Simulation summary

With DFT (r2SCAN), we obtain for Ca5Al6V4O24 [I4122] a V/N of 11.4 Å3/atom.
Calculations on orthorhombic Mn2N3Ta [Cmc21, #36] with hybrid DFT (HSE06) yield a calculated direct gap Eg^dir of 2.81 eV and a calculated Eg (with SOC) of 2.65 eV.
With r2SCAN+D4, we obtain for monoclinic AlH3Mo3N8OSi2 [Cm, #8] a decomposition energy (negative if stable) of 54 meV atom⁻¹.
With hybrid DFT (HSE06), we obtain for trigonal KO3RbSe [P-3m1, #164] a calculated band gap of 5.70 eV.